DFT results

HgCdS$_{2}$ [P3m1, #156], -2% [0001] uniaxial strain; Stillinger-Weber (force field); E$_{strain}$ 2.974 meV atom⁻¹; axial stress under uniaxial loading (tensile positive) -1.892 GPa
PbAg$_{2}$O$_{2}$ [C2/c, #15], +3% equibiaxial strain in (001); GGA-PBE; E$_{strain}$ 3.663 meV atom⁻¹; direction-averaged in-plane stress σ$_{ip}$ (positive for tension) 1.175 GPa